Simulation summary

With r²SCAN+rVV10, we obtain for Pt2S3Se (Pm) (on the lattice of Sn2S3Se) an avg. NN distance rNN of 2.435 angstrom and a mean bond length between the Pt site and its 6 nearest neighbours of 2.452 angstrom.
With r2SCAN meta-GGA, we obtain for LiNbO3-type zinc tin trioxide ((112̄0) biaxial strain, ε∥ = +3%, ε⊥ = 0) an avg. NN distance rNN of 2.028 angstrom, a shortest Sn nearest-neighbour distance of 2.066 angstrom and a longest Sn bond length in the first coordination shell of 2.148 angstrom.
Calculations on Y2CBr2 (R-3m) (+1.2% shear strain between [11-20] and [0001]) with HSE06+D3 yield an avg. NN distance rNN of 2.673 angstrom, a shortest Br nearest-neighbour distance of 2.885 angstrom and a longest Br bond length in the first coordination shell of 2.887 angstrom.
Calculations on hafnium disilicide (P6₂22) (in the unit cell of VSi₂) with r2SCAN meta-GGA yield an avg. NN distance rNN of 2.467 angstrom and a mean bond length between the Hf site and its 10 nearest neighbours of 2.568 angstrom.